Computed values

Within r²SCAN+U, Ni2O(SO4) (space group No. 141) is found to have a computed least direct gap of 3.14 eV.
the lithium zinc scandium sulfide LiZn2ScS4 (space group No. 164) was studied in HSE06, where its computed least direct gap equals 3.51 eV.
Within HSE06, MgAlNbWN4 (space group No. 57) is found to have a computed least direct gap of 1.92 eV.
K4Mo2O7(O2) (space group Cm) was studied in HSE06, where its computed least direct gap equals 4.83 eV.
intermetallic Cs2PbSn (space group No. 15) was studied in HSE06, where its computed least direct gap equals 1.46 eV.
Within r²SCAN+rVV10, CTeO5 (space group P-1) is found to have a computed least direct gap of 1.90 eV.
Within r2SCAN, the praseodymium zinc tungsten nitride PrZn3WN5 (space group No. 14) (remark: 4f levels left out) is found to have a computed least direct gap of 2.56 eV.
Within r2SCAN, P3N5 (triphosphorus pentanitride) (space group No. 14) is found to have a computed least direct gap of 3.59 eV.